wurtzite BeS (P6_3mc)
functional: r²SCAN+D3(BJ)
heat of formation: -1.26 eV/atom
measured: BeS (zincblende, F-43m): formation enthalpy -56 kcal/mol (298.15 K, solution calorimetry)

Cu2HgSnS3Te (Cm)
functional: HISS
remark: doubtful
theoretical E_gap: 1.12 eV